Simulation summary

Formula, Case, Method, Remark, Result
amorphous HfO2 with 6.7×10¹⁴ OH/cm², "reaction O-H* + Hf(MeCp)2Me(OMe) → O-Hf(MeCp)2Me* + MeOH (Hf(MeCp)2Me(OMe) = methoxo(methyl)bis(methylcyclopentadienyl)hafnium) at a full inhibitor layer of bis(dimethylamino)dimethylsilane (bound by SiMe2(NMe2)2 + H* → SiC4H12N* + C2H7N; 1.7 per nm²), 1.19 nm² periodic slab model", ωB97M-V//r2SCAN+rVV10, "not checked against measurements; a product has no bond to the surface, and might desorb; a surface atom is drawn up, over an unknown barrier; one patch of a glass that a learned potential made", reaction energy from the separated reactants to the adsorbed products 0.59 eV; reaction energy from the separated reactants to the separated products 1.70 eV
CH4* dissociation to CH3* + H* over Si-terminated TiSi(210) (lattice constants b < c < a), -, rev-vdW-DF2, not checked against measurements, ΔE of reaction with adsorbates at infinite separation 0.40 eV
elementary step CHCOH* + * → COH* + CH* on Rh(111), -, optB88-vdW//rev-vdW-DF2, not checked against measurements, ΔE of reaction with adsorbates at infinite separation -0.51 eV
"loss of one H atom from adsorbed CH2C to the Mo(110) surface, leaving CHC* and H*", -, RPBE//rev-vdW-DF2, not checked against measurements, ΔE of reaction with adsorbates at infinite separation -0.88 eV
amorphous Al2O3 with 7.2×10¹⁴ OH/cm², "reaction O-H* + Hf(MeCp)2Me(OMe) → O-Hf(MeCp)2Me* + MeOH (Hf(MeCp)2Me(OMe) = methoxo(methyl)bis(methylcyclopentadienyl)hafnium), 2.22 nm² periodic slab model", ωB97M-V//r2SCAN+rVV10, not checked against measurements; one patch of a glass that a learned potential made; the slab has a lower form, reaction energy from the separated reactants to the adsorbed products -1.49 eV; reaction energy from the separated reactants to the separated products -0.92 eV; product desorption energy 0.57 eV
the reaction CH3CH2CH2* → CH3CHCH2* + H* on Si-terminated C54-TiSi2(111), -, RPBE//rev-vdW-DF2, not checked against measurements, ΔE of reaction with adsorbates at infinite separation 0.69 eV
"RhCl* → Rh* + Cl* step on Si-terminated RhSi(011), a MnP-type structure indexed with b < a < c", -, rev-vdW-DF2, this method puts whole depositions too far uphill, ΔE of reaction with adsorbates at infinite separation 0.05 eV
amorphous Si3N4 with 4.3×10¹⁴ cm⁻² NH2 and 4.3×10¹⁴ cm⁻² NH, "reaction Ru(tmm)(CO)3 → Ru(tmm)(CO)2* + CO (Ru(tmm)(CO)3 = tricarbonyl(trimethylenemethane)ruthenium) at a full inhibitor layer of benzenethiol (bound by PhSH + NH2* → C6H5S* + NH3; 3.4 per nm²), 1.16 nm² periodic slab model", rev-vdW-DF2//r2SCAN+rVV10, not checked against measurements; its edge-sharing tetrahedra may be unusually reactive; one patch of a glass that a learned potential made; the slab has a lower form, reaction energy from the separated reactants to the adsorbed products 2.56 eV; reaction energy from the separated reactants to the separated products 2.70 eV
"*SiBr3N(CH3)2 → *SiBr2N(CH3)2 + *Br on t-WSi2(112) (tetragonal phase, Si-terminated)", -, r2SCAN+rVV10//rev-vdW-DF2, not checked against measurements, ΔE of reaction with adsorbates at infinite separation -1.77 eV
the reaction Mo(N(CH3)2)3N* → Mo(N(CH3)2)3* + N* on Mo/N-terminated β-Mo2N(001), -, rev-vdW-DF2, this method puts whole depositions too far uphill, ΔE of reaction with adsorbates at infinite separation -0.07 eV
Al(C2H5)3Br_ad → Al(C2H5)3_ad + Br_ad on Al-terminated γ-TiAl (110), -, RPBE//rev-vdW-DF2, this method puts whole depositions too far uphill, ΔE of reaction with adsorbates at infinite separation 0.24 eV
amorphous SiO2 with 4.1 OH per nm², "reaction Mo(CO)6 → Mo(CO)5* + CO at a full inhibitor layer of 2,2,6,6-tetramethyl-3,5-heptanedione (enol) (bound by Hthd + OH* → C11H19O2* + H2O; 1.4 per nm²), 1.45 nm² cell", HSE06-D3(BJ)//r2SCAN+rVV10, not checked against measurements; one patch of a glass that a learned potential made; the reference layer relaxed to a lower form; the separated products may be too high; the slab has a lower form, reaction energy from the separated reactants to the separated products 0.97 eV
"surface reaction cyclo[CCCH2CHCHCHCHCH](ads) → cyclo[CCCHCHCHCHCHCH](ads) + H(ads) on IrSi(011) (Si termination, b < a < c setting)", -, RPBE//rev-vdW-DF2, not checked against measurements, ΔE of reaction with adsorbates at infinite separation 0.78 eV
Co(0001) with 4.8 Cl per nm² on its terrace, "etch step *CoCl2 + *Cl → CoCl3(g) (the Co is an adatom, and takes Cl from the terrace), 0.84 nm² cell", RPBE//r2SCAN+rVV10, not checked against measurements, ΔE_rxn before desorption of the products 0.10 eV
splitting of chemisorbed TiHBr3 into adsorbed TiBr3 and a hydrogen adatom on Al-terminated Al3Ti(110), -, rev-vdW-DF2, this method puts whole depositions too far uphill; the program warned about an electronic state, ΔE of reaction with adsorbates at infinite separation 0.35 eV
cyclo[C(CCH2)CHCHCHCH](ads) → cyclo[C(CCH2)CCHCHCH](ads) + H(ads) on the mixed Ru/Si-terminated (110) surface of CsCl-structured RuSi, -, rev-vdW-DF2, not checked against measurements, ΔE of reaction with adsorbates at infinite separation -0.07 eV